Simulation summary

r²SCAN+D3(BJ) run on O7ScSi2Y (space group C2), aluminum dopant on a silicon site (AlSi), 1 in 6 (remark: doubtful: it includes the strain energy of another functional's geometry) finished: substitutional energy = 2.77 eV
SevenNet-l3i5+D3(BJ) (machine-learned potential) run on full-Heusler AlFe2Ta (space group Fm-3m), gold dopant on an iron site (AuFe), 1 in 16 finished: substitutional energy = 1.26 eV